Calculated properties

- atomic Cl adsorbed on Rh(211) precovered with 5.6 CO per nm², 1.07 nm² cell: rev-vdW-DF2 shortest bond from adsorbate Cl to surface Rh 2.42 Å